First-principles data

Formula & Space group & Method & Theoretical direct band gap [eV] \\
\hline
rhombohedral Mg$_{2}$Zn$_{3}$S$_{4}$Te & R3m & LDA & 0.174 \\
hexagonal LaTlSSe & P$\bar{6}$m2 & B1WC & 3.105 \\